DFT results

Calculations on S hopping between interstitial positions in rutile SnO2 (space group #136) (path: the lowest for long-range travel along one line, charge +2) with DFT (r2SCAN) (remark: a rival form or path lies close; not checked against measurements) yield a lowest principal component of the activation elastic dipole tensor, transition state minus the orientation average of the ground state (positive if the crystal expands) of -15.1 eV, an intermediate principal value of the saddle-point elastic dipole tensor relative to the orientation-averaged ground state (positive = expansive) of -6.5 eV and a maximum eigenvalue of the elastic dipole difference P_saddle − ⟨P_gs⟩, with ⟨ ⟩ the average over orientations (positive = expansive) of 4.2 eV.
With DFT (r2SCAN), we obtain for migration of the F(O)–V(O) pair in rhombohedral AlLaO3 (path: the lowest for long-range travel, charge +1) (remark: rough, as the host's stress is far from linear; a rival form or path lies close; the pair may not be bound; an unconfirmed saddle; not checked against measurements) a lowest principal component of the activation elastic dipole tensor, transition state minus the orientation average of the ground state (positive if the crystal expands) of 1.0 eV, an intermediate principal value of the saddle-point elastic dipole tensor relative to the orientation-averaged ground state (positive = expansive) of 8.8 eV and a maximum eigenvalue of the elastic dipole difference P_saddle − ⟨P_gs⟩, with ⟨ ⟩ the average over orientations (positive = expansive) of 16.1 eV.
Calculations on Ta hopping between interstitial positions in zinc-blende SiC (path: the lowest for long-range travel, charge +4) with hybrid DFT (HSE06) (remark: not checked against measurements) yield a lowest principal component of the activation elastic dipole tensor, transition state minus the orientation average of the ground state (positive if the crystal expands) of -5.1 eV, an intermediate principal value of the saddle-point elastic dipole tensor relative to the orientation-averaged ground state (positive = expansive) of 3.1 eV and a maximum eigenvalue of the elastic dipole difference P_saddle − ⟨P_gs⟩, with ⟨ ⟩ the average over orientations (positive = expansive) of 7.5 eV.
With DFT (PBEsol), we obtain for migration of the Y(In)–V(In) pair in cubic InP (space group #216) (path: the lowest for long-range travel, charge -3) (remark: a rival form or path lies close; the same calculation in r2SCAN missed its lab check) a lowest principal component of the activation elastic dipole tensor, transition state minus the orientation average of the ground state (positive if the crystal expands) of -5.4 eV, an intermediate principal value of the saddle-point elastic dipole tensor relative to the orientation-averaged ground state (positive = expansive) of 1.7 eV and a maximum eigenvalue of the elastic dipole difference P_saddle − ⟨P_gs⟩, with ⟨ ⟩ the average over orientations (positive = expansive) of 3.5 eV.
With DFT (PBEsol), we obtain for migration of the Si(Zn)–V(Zn) pair in zinc-blende ZnS (space group #216) (path: the lowest for long-range travel, charge 0) (remark: not checked against measurements) a lowest principal component of the activation elastic dipole tensor, transition state minus the orientation average of the ground state (positive if the crystal expands) of -7.2 eV, an intermediate principal value of the saddle-point elastic dipole tensor relative to the orientation-averaged ground state (positive = expansive) of -1.6 eV and a maximum eigenvalue of the elastic dipole difference P_saddle − ⟨P_gs⟩, with ⟨ ⟩ the average over orientations (positive = expansive) of 2.7 eV.
With hybrid DFT (HSE06), we obtain for Cl hopping between interstitial positions in cubic Y2O3 (path: the lowest for long-range travel, charge +1) (remark: a rival form or path lies close; not checked against measurements) a lowest principal component of the activation elastic dipole tensor, transition state minus the orientation average of the ground state (positive if the crystal expands) of -6.6 eV, an intermediate principal value of the saddle-point elastic dipole tensor relative to the orientation-averaged ground state (positive = expansive) of -2.1 eV and a maximum eigenvalue of the elastic dipole difference P_saddle − ⟨P_gs⟩, with ⟨ ⟩ the average over orientations (positive = expansive) of 3.9 eV.
With hybrid DFT (HSE06), we obtain for Hf migration by the interstitial mechanism in alpha-quartz GeO2 (space group P3121) (path: the lowest for long-range travel along one line, charge +4) (remark: a rival form or path lies close; not checked against measurements) a lowest principal component of the activation elastic dipole tensor, transition state minus the orientation average of the ground state (positive if the crystal expands) of -4.2 eV, an intermediate principal value of the saddle-point elastic dipole tensor relative to the orientation-averaged ground state (positive = expansive) of 2.0 eV and a maximum eigenvalue of the elastic dipole difference P_saddle − ⟨P_gs⟩, with ⟨ ⟩ the average over orientations (positive = expansive) of 6.6 eV.
With DFT (PBEsol), we obtain for migration of the In(Al)–V(Al) pair in zinc-blende AlAs (path: the lowest for long-range travel, charge -3) (remark: a rival form or path lies close; not checked against measurements) a lowest principal component of the activation elastic dipole tensor, transition state minus the orientation average of the ground state (positive if the crystal expands) of -4.0 eV, an intermediate principal value of the saddle-point elastic dipole tensor relative to the orientation-averaged ground state (positive = expansive) of -0.5 eV and a maximum eigenvalue of the elastic dipole difference P_saddle − ⟨P_gs⟩, with ⟨ ⟩ the average over orientations (positive = expansive) of 3.0 eV.
With hybrid DFT (HSE06), we obtain for Ca migration by the interstitial mechanism in wurtzite BeO (space group P63mc) (path: the lowest for long-range travel within one plane, charge +2) (remark: depends on the cell's size; not checked against measurements) a lowest principal component of the activation elastic dipole tensor, transition state minus the orientation average of the ground state (positive if the crystal expands) of -9.2 eV, an intermediate principal value of the saddle-point elastic dipole tensor relative to the orientation-averaged ground state (positive = expansive) of -7.2 eV and a maximum eigenvalue of the elastic dipole difference P_saddle − ⟨P_gs⟩, with ⟨ ⟩ the average over orientations (positive = expansive) of 15.9 eV.
Calculations on Pt hopping between interstitial positions in theta-Al2O3 (path: the lowest for long-range travel along one line, charge +2) with hybrid DFT (HSE06) (remark: a rival form or path lies close; not checked against measurements) yield a lowest principal component of the activation elastic dipole tensor, transition state minus the orientation average of the ground state (positive if the crystal expands) of -20.7 eV, an intermediate principal value of the saddle-point elastic dipole tensor relative to the orientation-averaged ground state (positive = expansive) of -7.0 eV and a maximum eigenvalue of the elastic dipole difference P_saddle − ⟨P_gs⟩, with ⟨ ⟩ the average over orientations (positive = expansive) of 13.5 eV.
Calculations on Al hopping between interstitial positions in sinoite (Si2N2O) (path: the lowest for long-range travel along one line, charge +3) with DFT (PBEsol) (remark: not checked against measurements) yield a lowest principal component of the activation elastic dipole tensor, transition state minus the orientation average of the ground state (positive if the crystal expands) of 1.8 eV, an intermediate principal value of the saddle-point elastic dipole tensor relative to the orientation-averaged ground state (positive = expansive) of 13.7 eV and a maximum eigenvalue of the elastic dipole difference P_saddle − ⟨P_gs⟩, with ⟨ ⟩ the average over orientations (positive = expansive) of 20.9 eV.
Calculations on migration of the Zn(Ag)–V(Ag) pair in face-centered cubic Ag (path: the lowest for long-range travel) with DFT (PBEsol) (remark: a rival form or path lies close; this method missed its lab check) yield a lowest principal component of the activation elastic dipole tensor, transition state minus the orientation average of the ground state (positive if the crystal expands) of -0.5 eV, an intermediate principal value of the saddle-point elastic dipole tensor relative to the orientation-averaged ground state (positive = expansive) of 0.4 eV and a maximum eigenvalue of the elastic dipole difference P_saddle − ⟨P_gs⟩, with ⟨ ⟩ the average over orientations (positive = expansive) of 4.9 eV.
With DFT (PBEsol), we obtain for Cl hopping between interstitial positions in α-CaF2 (path: the lowest for long-range travel, charge +1) (remark: not checked against measurements) a lowest principal component of the activation elastic dipole tensor, transition state minus the orientation average of the ground state (positive if the crystal expands) of -5.5 eV, an intermediate principal value of the saddle-point elastic dipole tensor relative to the orientation-averaged ground state (positive = expansive) of -1.1 eV and a maximum eigenvalue of the elastic dipole difference P_saddle − ⟨P_gs⟩, with ⟨ ⟩ the average over orientations (positive = expansive) of -0.1 eV.
With DFT (r2SCAN), we obtain for Pd hopping between interstitial positions in A-type La2O3 (path: the lowest for long-range travel within one plane, charge 0) (remark: a rival form or path lies close; not checked against measurements) a lowest principal component of the activation elastic dipole tensor, transition state minus the orientation average of the ground state (positive if the crystal expands) of -4.3 eV, an intermediate principal value of the saddle-point elastic dipole tensor relative to the orientation-averaged ground state (positive = expansive) of -4.0 eV and a maximum eigenvalue of the elastic dipole difference P_saddle − ⟨P_gs⟩, with ⟨ ⟩ the average over orientations (positive = expansive) of -0.9 eV.
With DFT (r2SCAN), we obtain for migration of the Sn(Nb)–V(Nb) pair in Nb (space group #229) (path: the lowest for long-range travel) (remark: a rival form or path lies close; an unconfirmed saddle; the same calculation in PBEsol missed its lab check) a lowest principal component of the activation elastic dipole tensor, transition state minus the orientation average of the ground state (positive if the crystal expands) of -3.5 eV, an intermediate principal value of the saddle-point elastic dipole tensor relative to the orientation-averaged ground state (positive = expansive) of 1.8 eV and a maximum eigenvalue of the elastic dipole difference P_saddle − ⟨P_gs⟩, with ⟨ ⟩ the average over orientations (positive = expansive) of 3.2 eV.
Calculations on migration of the Te(C)–V(C) pair in diamond (C) (path: the lowest for long-range travel, charge 0) with DFT (r2SCAN) (remark: depends on the cell's size; this method missed its lab check) yield a lowest principal component of the activation elastic dipole tensor, transition state minus the orientation average of the ground state (positive if the crystal expands) of -39.4 eV, an intermediate principal value of the saddle-point elastic dipole tensor relative to the orientation-averaged ground state (positive = expansive) of 26.2 eV and a maximum eigenvalue of the elastic dipole difference P_saddle − ⟨P_gs⟩, with ⟨ ⟩ the average over orientations (positive = expansive) of 42.0 eV.